First-principles data

zinc-blende indium nitride by r2SCAN => Hill shear modulus 55.17 GPa, Young's modulus (Voigt–Reuss–Hill average) 146.1 GPa, C11 177.6 GPa, C12 119.4 GPa, C44 84.56 GPa, polycrystalline Poisson's ratio ν (Hill average) 0.325
ruthenium cobalt silicide RuCo2Si6 (space group No. 164) by MACE-MPA-0 (machine-learned potential) => Hill shear modulus 34.55 GPa, Young's modulus (Voigt–Reuss–Hill average) 97.18 GPa, C11 229.8 GPa, C12 141.3 GPa, C13 142.9 GPa, C33 246.9 GPa
intermetallic W7Co (space group No. 65) by MACE-MPA-0 (machine-learned potential) => Hill shear modulus 112.5 GPa, Young's modulus (Voigt–Reuss–Hill average) 300.7 GPa, polycrystalline Poisson's ratio ν (Hill average) 0.336, isotropic aggregate VP 5.035 km s⁻¹, transverse sound velocity vt of the polycrystalline aggregate 2.502 km s⁻¹, θD from elastic constants 335.0 K
diamond-cubic Ge (space group Fd-3m), at 1.5 GPa by r2SCAN+rVV10 => Hill shear modulus 56.06 GPa, Young's modulus (Voigt–Reuss–Hill average) 137.0 GPa, C11 136.4 GPa, C12 54.83 GPa, C44 69.35 GPa [lab value: Ge (Fd-3m) at ambient pressure: shear modulus 53 GPa, Young's modulus 128 GPa, C11 128.5 GPa (single crystal, 298 K, adiabatic), C12 48.23 GPa (single crystal, 298 K); Ge (cubic, Fd-3m) at ambient pressure: C44 67 GPa (single crystal, 298 K, adiabatic)]
Hf2TiVO8 (space group Pm) by PET-OMat-S (machine-learned potential) => Hill shear modulus 23.60 GPa, Young's modulus (Voigt–Reuss–Hill average) 65.12 GPa
yttrium scandium indium nitride YSc2In2N5 (space group No. 71) by SevenNet-0 (machine-learned potential) => Hill shear modulus 86.00 GPa, Young's modulus (Voigt–Reuss–Hill average) 221.7 GPa
Zn5STe4 (space group R3m) by Stillinger-Weber (force field) => Hill shear modulus 26.76 GPa, Young's modulus (Voigt–Reuss–Hill average) 71.14 GPa, C11 115.5 GPa, C12 57.03 GPa, C13 45.30 GPa, C33 101.4 GPa
PdRu3Ge2Si2 (space group No. 6) by SevenNet-l3i5 (machine-learned potential) => Hill shear modulus 56.47 GPa, Young's modulus (Voigt–Reuss–Hill average) 152.5 GPa